First-principles data

r2SCAN+rVV10 predicts that Si3C in P-4m2 has a net spin moment of 0.00 Bohr magnetons per atom.
r²SCAN predicts that the (11-21) SrPd3Zn2 surface in P6/mmm has a workfunction of 3.74 eV.
r²SCAN gives an interstitial He atom (He_i) in Fe5Pt in Cmmm a He binding energy (one added atom) of -4.26 eV, a relaxation volume of one He interstitial of 7.5 Å3 and a M_tot(host cell + one He atom) − M_tot(host cell) of 0.50 Bohr magnetons.
r²SCAN predicts that a dilute solid solution of antimony in orthorhombic palladium monogermanide has a solution energy of Sb on the Ge site of 0.27 eV, an enthalpy of solution of Sb substituting for Ge at the solubility limit of 0.42 eV and a ΔV per Sb-for-Ge substitution of 8.1 Å3.
r2SCAN, for its lowest face predicts that Sc5Zr4N10 in C2/m has an E_surf of 1.31 J m-2 and a work function of 2.84 eV.
r²SCAN gives Co2MnSb in P4/mmm a modulus of rigidity of 88 GPa and a tensile modulus of 226 GPa.
the study of doping limits (r2SCAN, against HSE06's band edges) predicts that brookite TiO2 in Pbca has an n-type doping limit below the conduction band minimum of -0.50 eV, a p-type doping limit relative to the valence band maximum of 1.63 eV and a min(n-type doping limit below CBM, p-type doping limit above VBM) of -0.50 eV.
r2SCAN+rVV10 gives Cd4BeTe5 in P3m1 a net spin moment of 0.00 Bohr magnetons per atom.
HSE06 predicts that lithium tetrabromopalladate (Li2PdBr4) in Cmce has a theoretical VBM–CBM gap of 2.27 eV.
r²SCAN predicts that YRu2RhB2 in Cmmm has an E_form of -0.62 eV/atom.
r²SCAN gives a (210)-oriented surface of metallic lithium (Li) in Fm-3m a workfunction of 2.86 eV. Experimentally, Li (phase not stated) has a work function of 2.9 eV (relatively uncertain value, field emission).
r²SCAN gives the (101) La5Pt4 surface in C2/m a surface energy γ of 0.72 J m-2.
PBEsol gives Hf3C2O in C2/m a net spin moment of 0.00 Bohr magnetons per atom.
PBE0 predicts that Ag7MgAu8F32 in I422 has a theoretical VBM–CBM gap of 0.00 eV.
r²SCAN predicts that the (001) Ti2Pt3 surface in Cmcm has a surface energy γ of 1.66 J m-2.
r²SCAN predicts that LaSbS in Pnma has an E_form of -1.83 eV/atom.
HSE06 predicts that Ag2CdGeTe2S2 in C2 has an average volume per atom of 27.4 Å³/atom.
r2SCAN+D4 gives Li4OBr2 in I4/mmm a theoretical VBM–CBM gap of 5.46 eV.
r2SCAN+rVV10 gives NaNd5Se8 in I-4 a density of 6.46 g/cc and an energy relative to competing phases of -2 meV per atom.
r2SCAN+rVV10 predicts that Cd31Be8RuTe40 in P1 has an E_form of -0.46 eV/atom.
r²SCAN gives indium orthovanadate (InVO4) in P-1 a density of 5.61 g/cc, an energy relative to competing phases of 54 meV per atom and a cohesive energy of the solid of 5.30 eV/atom. Experiment gives InVO4 (phase not stated) a density of 4.61 g/cm³ (crystalline phase).
RPA, on RPBE's structures predicts that the (001) surface of Er2Pd2Pt4B in P4/mmm has a CO adsorption energy E_ads calculated within the random-phase approximation (RPA) of -1.85 eV.
HSE06 predicts that HfSbTe in Immm has a theoretical VBM–CBM gap of 0.00 eV.
r²SCAN gives SrPd2Al in Pnma an E_form of -0.72 eV/atom.
r²SCAN predicts that a dilute solid solution of arsenic in Ti2SiN in P63/mmc has a solution energy of As on the N site of 2.65 eV, an enthalpy of solution of As substituting for N at the solubility limit of 3.56 eV and a ΔV per As-for-N substitution of 16.6 Å3.
r²SCAN gives Li12Pa3WSe16 in P1 a density of 5.35 g/cc, an energy relative to competing phases of 41 meV per atom and a cohesive energy of the solid of 4.06 eV/atom.
evGW0 from r2SCAN predicts that NiSi3P4 in I-42m has an evGW0 direct band gap of 0.86 eV.
r2SCAN+rVV10 gives Cr2VO8 in C2/m a theoretical VBM–CBM gap of 0.00 eV.
r2SCAN+rVV10 predicts that Pb3Bi2Te2Se4 in R-3m has a modulus of rigidity of 22 GPa and a tensile modulus of 56 GPa.
learned potential, on a structure that it relaxed and DFT didn't gives the (01-12) AlVO3 surface in R-3 a MLIP adsorption energy of OH at the MLIP-relaxed geometry, without DFT relaxation of -0.49 eV.
an estimate of Ce³⁺'s light (r2SCAN+U ΔSCF and a learned potential's force constants, scaled to measurement) predicts that LuAG (lutetium aluminum garnet) has an estimated photon energy of 5d → 4f emission from trivalent cerium of 2.54 eV.
r2SCANh predicts that In31SbO48 in R3 has a theoretical VBM–CBM gap of 1.05 eV.